{"formula": "MgGeSi2N4", "sg": "I-4", "xc": "MACE-MPA-0 (machine-learned potential)", "remark": "without LO-TO splitting", "highest optical phonon frequency at Γ [1/cm]": 863}
{"formula": "CsNaH₂", "sg": "#166", "xc": "PET-OMat-S (machine-learned potential)", "remark": "without LO-TO splitting", "highest optical phonon frequency at Γ [1/cm]": 756}